With the study of a defect (r2SCAN, against HSE06's band edges), we obtain for interstitial hydrogen in SnGeO4 (Cmmm) a defect's formation energy in mid-gap, under the growth that favours it of -0.34 eV.
Calculations on interstitial fluorine in Sr2Zr7O16 (R-3) with the study of a defect (r2SCAN, against HSE06's band edges) yield a defect's formation energy in mid-gap, under the growth that favours it of 1.18 eV and an interstitial's formation energy in mid-gap, from its element of -2.33 eV.
Calculations on interstitial zinc in MgSnAsP (I212121) with the study of a defect (r2SCAN+rVV10, against HSE06's band edges) yield a defect's formation energy in mid-gap, under the growth that favours it of 1.89 eV and an interstitial's formation energy in mid-gap, from its element of 1.23 eV.
With the study of a defect (r2SCAN, against HSE06's band edges), we obtain for substitutional palladium on the aluminum site in Al2CO (R-3m) a defect's formation energy in mid-gap, under the growth that favours it of 3.70 eV and a defect's formation energy in mid-gap on its cheapest site, under the growth that favours it of 3.70 eV.
Calculations on interstitial Li in SnS2 (Fd-3m) with the study of a defect (r2SCAN, against HSE06's band edges) yield a defect's formation energy in mid-gap, under the growth that favours it of -0.78 eV and an interstitial's formation energy in mid-gap, from its element of -2.94 eV.
With the study of a defect (r2SCAN, against HSE06's band edges, with one trapped carrier's self-interaction removed), we obtain for interstitial lithium in Cu2GaAlS4 (I-4) a defect's formation energy in mid-gap, under the growth that favours it of 1.71 eV and an interstitial's formation energy in mid-gap, from its element of -0.31 eV.
With the study of a defect (r2SCAN+rVV10, against HSE06's band edges), we obtain for interstitial Ag in Cu2ZnGeTe3S (Cm) a defect's formation energy in mid-gap, under the growth that favours it of 1.00 eV and an interstitial's formation energy in mid-gap, from its element of 0.95 eV.
Calculations on interstitial oxygen in β-SnS with the study of a defect (r2SCAN+rVV10, against HSE06's band edges) yield a defect's formation energy in mid-gap, under the growth that favours it of 1.35 eV and an interstitial's formation energy in mid-gap, from its element of -1.39 eV.
Calculations on Pb on Se's site in Ag2HgSiSeS3 (Cm) with the study of a defect (r2SCAN, against HSE06's band edges) yield a defect's formation energy in mid-gap, under the growth that favours it of 2.17 eV and a defect's formation energy in mid-gap on its cheapest site, under the growth that favours it of 2.17 eV.
Calculations on Ti on V's site in scheelite-type ScVO4 (I41/a) with the study of a defect (r2SCAN, against HSE06's band edges) yield a defect's formation energy in mid-gap, under the growth that favours it of 0.79 eV.
Calculations on substitutional cobalt on the gallium site in InGa3N4 (Cm) with the study of a defect (r2SCAN, against HSE06's band edges) yield a defect's formation energy in mid-gap, under the growth that favours it of 1.45 eV.
With the study of a defect (r2SCAN+rVV10, against HSE06's band edges), we obtain for interstitial H in Hg3CdTe4 (P-43m) a defect's formation energy in mid-gap, under the growth that favours it of 1.46 eV.
Calculations on interstitial hydrogen in CO2 (R-3c) with the study of a defect (r2SCAN+rVV10, against HSE06's band edges) yield a defect's formation energy in mid-gap, under the growth that favours it of 2.54 eV.
With the study of a defect (r2SCAN, against HSE06's band edges, with one trapped carrier's self-interaction removed), we obtain for interstitial germanium in Bi2MoO6 (Aea2) a defect's formation energy in mid-gap, under the growth that favours it of -0.42 eV and an interstitial's formation energy in mid-gap, from its element of -1.19 eV.
Calculations on substitutional aluminum on the silicon site in Ba3SiS5 (Pnma) with the study of a defect (r2SCAN+rVV10, against HSE06's band edges, with one trapped carrier's self-interaction removed) yield a defect's formation energy in mid-gap, under the growth that favours it of -0.80 eV.
Calculations on a native magnesium interstitial in CaMgTi2O6 (R3) with the study of a defect (r2SCAN, against HSE06's band edges) yield a defect's formation energy in mid-gap, under the growth that favours it of -1.46 eV and an interstitial's formation energy in mid-gap, from its element of -2.75 eV.